Simulation summary

1. mercury iron sulfide (Hg3FeS4) in Pmm2, (110)-oriented surface: DFT (r2SCAN) surface formation energy 0.30 J/m2
2. In2Ti4CN(01-11) surface in P-3m1: DFT (PBEsol) surface formation energy 2.03 J/m2
3. lutetium bismuth molybdenum oxide (Lu3BiMo2O12) in P2, (001)-oriented surface: r2SCAN+U surface formation energy 1.45 J/m2
4. lithium scandium gallium nitride (Li6ScGaN4) in I2_13, (111)-oriented surface: DFT (r2SCAN) (remark: may be polar) surface formation energy 1.03 J/m2
5. Be3TeSe2(10-10) surface in P3_1: r2SCAN+rVV10 surface formation energy 0.60 J/m2
6. BeGaBO4 in I212121, (011) surface: DFT (r2SCAN) (remark: may be polar) surface formation energy 2.34 J/m2
7. intermetallic Fe2CoNi(11-2) surface in P2/m: DFT (r2SCAN) surface formation energy 2.30 J/m2
8. YScTe2S2 in P1, (012) surface: DFT (r2SCAN) (remark: may be polar) surface formation energy 0.29 J/m2